DFT results

According to HSE06, La5Si3O13 (P63/m) has a calculated E_g of 0.5 eV.
According to r²SCAN, La6Cu7Sb8 (R3) has a volume per atom of 24 A^3/atom.
According to r²SCAN, W2AlO6 (P42/mnm) has a ρ of 8.82 g/cm3 and an E_coh of 6.55 eV atom⁻¹.
At the r2SCAN+rVV10 level, TiTlLi2CsO4 (Pbam) shows a shear elastic modulus of 20 GPa and an E-modulus of 54 GPa.
According to r2SCAN+rVV10, AlLiSi7C8 (Cm) has a formation enthalpy of -0.2 eV atom⁻¹.
At the r²SCAN level, CdMgSr3As2Se2 (P2/m) shows a high-frequency dielectric constant ε_∞ (r2SCAN) of 6.60.
According to r²SCAN, the NiFe3Zr2 (101) surface (Pmma) has a surface energy of 2.3 J m⁻².
According to r²SCAN, GaBiO3 (Cmc21) has a high-frequency dielectric constant ε_∞ (r2SCAN) of 5.19.
According to r²SCAN, the Ga2RhMg (112) surface (Cmcm) has a surface energy of 1.2 J m⁻².
At the an estimate of the branch point (r2SCAN+rVV10) level, Zn3WO6 (I-42m) (remark: by a rule for s and p bands) shows a charge neutrality level (CNL) measured from the top of the valence band of 1.82 eV.
According to GGA-PBEsol, Zn9CuNi12CsAs2 (P4/mmm) has an average surface energy of the equilibrium crystal shape of 0.64 J m⁻², a percentage of total facet area from the dominant form in the equilibrium morphology of 72 %, a flatness of the Wulff construction of 5.02, a Wulff shape elongation of 1, an equilibrium morphology sphericity of 0.62 and an E_f of a 5 nm nanoparticle of -0.162 eV atom⁻¹.
According to r²SCAN, the Rh6Na11KF36 (11-20) surface (P3) has a surface energy of 0.3 J m⁻².
At the r²SCAN level, Be2Zr2I (P63/mmc) shows a formation enthalpy of -0.4 eV atom⁻¹.
At the r²SCAN level, Sc2Si (I4/mcm) shows a formation enthalpy of -0.6 eV atom⁻¹.
At the r²SCAN level, Rb8Cs6Si4Te3F24 (R-3m) shows a magnetic moment of 0.0 μB/atom.
According to r²SCAN, the helium interstitial (He_i) in Al2Sc2S2F7 (I4/mmm) has a binding energy for single-He insertion of -0.14 eV, a change in cell volume induced by one extra helium atom of 1.0 Å³ and a change in total magnetic moment of the cell on adding one He atom of 0.00 μB.
According to r2SCAN+rVV10, La2PbBi (Cmcm) has a volume per atom of 35 A^3/atom.
According to r2SCAN+rVV10, CsLiSe (P4/nmm) has a ρ of 4.28 g/cm3 and an E_coh of 3.11 eV atom⁻¹.
At the r²SCAN level, ZnK3H5 (I4/mcm) shows a shear elastic modulus of 13 GPa and an E-modulus of 31 GPa.
According to HSE06, Cs2GaNH2F4 (P21) has a volume per atom of 18 A^3/atom.
At the r2SCAN+U level, FeGa2O4 (I41/amd) shows a formation enthalpy of -2.0 eV atom⁻¹.
According to r²SCAN, Ni2VSn (Cmcm) has a magnetic moment of 0.0 μB/atom.
At the the study of adsorption in the RPA (on RPBE's orbitals and r2SCAN+rVV10's structures) level, the (01-12) surface of InAlF6 (R-3) (sites: 1) shows a H2O adsorption energy E_ads calculated within the random-phase approximation (RPA) of -1.66 eV.
According to r²SCAN, Nb2Lu6C7 (Fm-3m) has a highest magnetic moment on any atom of 0.03 μB, a net magnetization of 0.05 T and a magnitude of the spin polarization at the Fermi level of 51 %.
According to r2SCAN+rVV10, In7AsP6 (I-4m2) has a formation enthalpy of -0.4 eV atom⁻¹.
According to HSE06, HfSc2HgS6 (C2/m) has a calculated smallest direct gap of 2.35 eV and a calculated E_g (with SOC) of 2.33 eV.
According to HSE06 with spin-orbit coupling, CuZn2GaTe4 (I-4) has a difference between the direct and fundamental band gaps (HSE06+SOC) of 0.00 eV and a spin–orbit lowering of the HSE06 gap E_g of 0.27 eV.
According to r2SCAN+rVV10, a neutral missing bismuth atom (VBi) in Bi2SrSe4 (Pnma) (under bismuth-rich conditions) has a defect formation energy of 3.1 eV.
At the r²SCAN level, the GaBeSiN3 (111) surface (C222) (remark: may be polar) shows a surface energy of 2.8 J m⁻².
At the r²SCAN level, RhSc3O6 (R-3) shows a ρ of 4.77 g/cm3, an energy relative to competing phases of 5 meV per atom and an E_coh of 6.57 eV atom⁻¹.
According to r²SCAN, Al2AsO8P (P3221) has a bulk modulus B_0 of 35 GPa.
At the r²SCAN level, Mn2LiSi2Te6 (R3) shows a shear elastic modulus of 19 GPa and an E-modulus of 47 GPa.